First-principles data

| Formula | Space group | Case | Functional | Remark | Result |
|---|---|---|---|---|---|
| marcasite-type cobalt diantimonide(1 1 0) slab | - | Sb-terminated, with Sb and 2 Co beneath | DFT (r2SCAN) | - | outward displacement of the outermost Sb atoms relative to the slab centre -0.30 angstrom |
| ordered Mg₀.₅Zn₀.₅Te | P4̄m2, No. 115 | vacant Mg site | r2SCAN+rVV10 with HSE06 band edges | further charges may be stable | transition level ε(-/2-) measured from the VBM 1.12 eV; transition level ε(-/2-) measured down from the CBM 1.42 eV |